Computed values

CoCr3(PO4)4 (Pm) was studied in r2SCAN+U, where its B/G equals 1.25, its longitudinal elastic wave velocity (v_l) equals 6.74 km/s, its shear-wave speed c_s equals 4.19 km/s, its mean sound velocity v_m equals 4.62 km/s, its Debye temperature equals 622 K and its minimum lattice thermal conductivity κ_min equals 1.7 W/m·K.
Within DFT (r2SCAN), tetragonal tungsten bronze Ta5Ba3O15 (remark: metallic, and in good metals electrons carry most of the heat) is found to have a B/G of 1.74, a longitudinal elastic wave velocity (v_l) of 6.40 km/s, a shear-wave speed c_s of 3.65 km/s, a mean sound velocity v_m of 4.06 km/s, a Debye temperature of 503 K and a minimum lattice thermal conductivity κ_min of 1.3 W/m·K.
Within DFT (r2SCAN), tetragonal niobium selenide (NbSe4) (P4/mcc) (remark: metallic, and in good metals electrons carry most of the heat) is found to have a B/G of 1.40, a longitudinal elastic wave velocity (v_l) of 4.30 km/s, a shear-wave speed c_s of 2.60 km/s, a mean sound velocity v_m of 2.87 km/s, a Debye temperature of 301 K and a minimum lattice thermal conductivity κ_min of 0.66 W/m·K.
La2IrPd3Ga4 (P-4m2) was studied in DFT (r2SCAN) (remark: metallic, and in good metals electrons carry most of the heat), where its B/G equals 4.15, its longitudinal elastic wave velocity (v_l) equals 4.07 km/s, its shear-wave speed c_s equals 1.74 km/s, its mean sound velocity v_m equals 1.96 km/s, its Debye temperature equals 218 K and its minimum lattice thermal conductivity κ_min equals 0.58 W/m·K.
NiGa4 (Im-3m) was studied in DFT (r2SCAN) (remark: metallic, and in good metals electrons carry most of the heat), where its B/G equals 2.16, its longitudinal elastic wave velocity (v_l) equals 4.70 km/s, its shear-wave speed c_s equals 2.51 km/s, its mean sound velocity v_m equals 2.81 km/s, its Debye temperature equals 326 K and its minimum lattice thermal conductivity κ_min equals 0.82 W/m·K.
Within r2SCAN+rVV10, triclinic C12H32Br2CoO10 (P-1) is found to have a B/G of 2.24, a longitudinal elastic wave velocity (v_l) of 3.67 km/s, a shear-wave speed c_s of 1.94 km/s, a mean sound velocity v_m of 2.17 km/s, a Debye temperature of 312 K and a minimum lattice thermal conductivity κ_min of 0.98 W/m·K.
Within r2SCAN+U, triclinic zinc vanadium oxide (ZnV2O4) (P1) is found to have a B/G of 2.74, a longitudinal elastic wave velocity (v_l) of 7.38 km/s, a shear-wave speed c_s of 3.65 km/s, a mean sound velocity v_m of 4.10 km/s, a Debye temperature of 555 K and a minimum lattice thermal conductivity κ_min of 1.7 W/m·K.
Within DFT (r2SCAN), Sc2HfNiIr2Al3 (Amm2) (remark: metallic, and in good metals electrons carry most of the heat) is found to have a B/G of 3.50, a longitudinal elastic wave velocity (v_l) of 4.79 km/s, a shear-wave speed c_s of 2.18 km/s, a mean sound velocity v_m of 2.46 km/s, a Debye temperature of 287 K and a minimum lattice thermal conductivity κ_min of 0.78 W/m·K.